Computed values

Crystal & Case & Method & Remark & Bader effective charge of ruthenium in the ground state [e] & Final-state partial charge on Ru from Bader analysis, including the charge of the core hole [e] \\
\hline
Ru(0001), with a quarter layer of O in hcp hollows (2×2) & surface Ru atom (bonded to O and 9 Ru, and to Ge of the adsorbate; 1.1 Å below the adsorbate-free surface's top heavy atom) beside reacted GeH4 (split into GeH3 (on Ru) and H (on Ru)), coverage 0.99 per nm² & r²SCAN on r²SCAN+rVV10 geometries & other products may be lower & 0.23 & -0.09 \\